Computed values

formula & symmetry & theory & remark & total energy with respect to the P63/mmc structure [meV/atom] \\
\hline
NbN & P63mc & DFT-PBE & doubtful: it includes the strain energy of another functional's geometry & 359.8 \\